| Compound | Space group | Case | Theory | Remark | ¹⁷O HFC principal value Aii (lowest in magnitude) [MHz] | ¹⁷O principal hyperfine coupling constant (middle by magnitude) [MHz] | Largest-magnitude principal value of the ¹⁷O hyperfine tensor [MHz] | Core correction A1c to the ¹⁷O Fermi-contact hyperfine coupling [MHz] |
|---|---|---|---|---|---|---|---|---|
| β-Ga2O3 | C2/m, No. 12 | Hf at the Ga position adjacent to Fe at the Ga position, charge +1, spin 5/2, on the Ga site with 6 O at a mean 2.00 Å and the Ga site with 6 O at a mean 2.00 Å, about C1 symmetry, nucleus: O with 3 Ga at 1.87 to 2.10 Å and 1 Fe at 2.05 Å, 2.05 Å from the atom with the most spin | HSE06 | - | -6.90 | -7.13 | -15.8 | 2.35 |
| HfZrO4 | Pc, No. 7 | H interstitial defect adjacent to La at the Zr position, polar orthorhombic phase, Hf and Zr in alternate (001) planes, charge +1, spin 1/2, about C1 symmetry, nucleus: O with 1 O at 2.07 Å, 2 Hf at 2.19 to 2.34 Å and 2 Zr at 2.22 to 2.26 Å, 2.07 Å from the atom with the most spin | HSE06 | a lower, rearranged state exists | -7.69 | -8.21 | -207 | 56.8 |
| rutile TiO2 | - | O vacancy adjacent to Mg at the Ti position, charge -1, spin 1/2, about C1 symmetry, nucleus: O with 3 Ti at 1.88 to 2.04 Å, 2.04 Å from the atom with the most spin, mean of 2 alike | HSE06 | - | 0.50 | 7.24 | 8.02 | -0.80 |
| cubic Y2O3 | Ia-3 | Zr on Y's site, charge 0, spin 1/2, on the Y site with 6 O at a mean 2.28 Å, about C3 symmetry, nucleus: O with 1 Zr at 2.17 Å and 3 Y at 2.26 to 2.32 Å, 2.17 Å from the atom with the most spin, mean of 3 alike | HSE06 | - | -2.83 | -2.95 | -13.8 | 1.86 |
| baddeleyite (ZrO2) | - | Sc at the Zr position, charge 0, spin 1/2, about C1 symmetry, nucleus: O with 3 Zr at 2.04 to 2.18 Å, 2.82 Å from the atom with the most spin | HSE06 | a lower, rearranged state exists | 0.35 | 0.74 | -21.5 | 6.15 |
| monoclinic HfO2 | - | Ag at the Hf position, charge -2, spin 1/2, about C1 symmetry, nucleus: O with 3 Hf at 2.08 to 2.20 Å and 1 Ag at 2.13 Å, 2.13 Å from the atom with the most spin | HSE06 | - | -25.3 | -25.4 | -63.6 | 10.1 |
| InGaZnO4 | P2/m, No. 10 | N at the O position adjacent to N at the O position, Ga and Zn ordered in rows, charge +1, spin 1/2, on the O site with 2 Ga and 2 Zn at a mean 1.99 Å and the O site with 2 Ga and 2 Zn at a mean 1.99 Å, about C2h symmetry, nucleus: O with 2 Ga at 1.87 to 1.93 Å and 2 Zn at 1.98 to 2.25 Å, 2.83 Å from the atom with the most spin, mean of 4 alike | HSE06 | - | -1.02 | 3.93 | 4.10 | 1.18 |
| alpha-quartz SiO2 | - | Cu interstitial defect adjacent to Mg at the Si position, charge +2, spin 3/2, about C1 symmetry, nucleus: O with 2 Si at 1.60 to 1.63 Å, 5.28 Å from the atom with the most spin | HSE06 | - | 1.45 | 1.53 | -14.6 | 4.36 |
| θ-Al2O3 | - | H interstitial defect adjacent to Hf at the Al position, charge -1, spin 1/2, on the Al site with 6 O at a mean 1.93 Å, about Cs symmetry, nucleus: O with 3 Al at 1.77 to 1.82 Å, 3.48 Å from the atom with the most spin | HSE06 | - | -60.3 | -60.9 | -84.5 | 5.19 |
| bixbyite In2O3 | Ia-3 | Os on In's site, charge +2, spin 3/2, on the In site with 6 O at a mean 2.18 Å, about S6 symmetry, nucleus: O with 4 In at 2.16 to 2.21 Å, 4.49 Å from the atom with the most spin, mean of 6 alike | HSE06 | - | 0.02 | -0.23 | -0.64 | 0.13 |
| HfSiO4 | I41/amd | Mn on Hf's site, charge +1, spin 2, about Cs symmetry, nucleus: O with 1 Si at 1.66 Å and 1 Hf at 2.16 Å, 2.92 Å from the atom with the most spin | HSE06 | the ground state is unsure | 16.2 | 16.4 | -70.1 | 23.9 |
| hexagonal La2O3 | P-3m1 | Ge on La's site next to Si on La's site, charge +1, spin 1/2, about C1 symmetry, nucleus: O with 5 La at 2.42 to 2.81 Å, 3.3 Å from the atom with the most spin, mean of 2 alike | HSE06 | this charge is never the stable one | -6.76 | -6.81 | -18.7 | 3.26 |
| rutile GeO2 | - | Cu at the Ge position, charge 0, spin 3/2, about Cs symmetry, nucleus: O with 3 Ge at 1.87 to 1.93 Å, 4.44 Å from the atom with the most spin, mean of 2 alike | HSE06 | - | 0.72 | 0.83 | -4.57 | 1.30 |
| B4 ZnO | - | Zn vacancy adjacent to Ag at the Zn position, charge -2, spin 1/2, about Cs symmetry, nucleus: O with 3 Zn at 1.92 to 1.97 Å and 1 Ag at 2.07 Å, 2.07 Å from the atom with the most spin | HSE06 | - | -0.70 | -0.88 | -38.7 | 10.3 |
| tetragonal SrTiO3 | - | Mn at the Ti position, charge 0, spin 3/2, about C1 symmetry, nucleus: O with 1 Ti at 1.92 Å, 1 Mn at 1.95 Å and 2 Sr at 2.66 to 2.69 Å, 1.95 Å from the atom with the most spin | HSE06 | some of the distortion may be the host's own; its structure isn't quite that of the measured centre | -1.21 | -1.31 | 4.66 | -0.12 |
| rutile SnO2 | P42/mnm | Ru on Sn's site, charge +1, spin 3/2, about D2h symmetry, nucleus: O with 3 Sn at 2.04 to 2.08 Å, 3.79 Å from the atom with the most spin, mean of 4 alike | HSE06 | - | -1.62 | -1.99 | -3.55 | 0.58 |
| sinoite (Si2N2O) | - | antisite O on the N sublattice adjacent to antisite N on the O sublattice, charge +1, spin 1/2, about C1 symmetry, nucleus: O with 3 Si at 1.77 to 1.79 Å, part of the defect, 2.86 Å from the atom with the most spin | HSE06 | - | 3.02 | 3.29 | 3.42 | -0.20 |
| ZrSiO4 | I41/amd | P on Si's site next to Y on Zr's site, charge +1, spin 1/2, about Cs symmetry, nucleus: O with 1 Si at 1.63 Å and 2 Zr at 2.15 to 2.27 Å, 2.72 Å from the atom with the most spin, mean of 2 alike | HSE06 | - | 1.90 | 2.13 | -17.7 | 5.33 |
| periclase (MgO) | - | Ti at the Mg position adjacent to Al at the Mg position, charge +1, spin 1, about C2v symmetry, nucleus: O with 5 Mg at 2.05 to 2.11 Å and 1 Ti at 2.17 Å, 2.17 Å from the atom with the most spin, mean of 2 alike | HSE06 | - | 1.33 | -2.11 | 3.84 | 1.26 |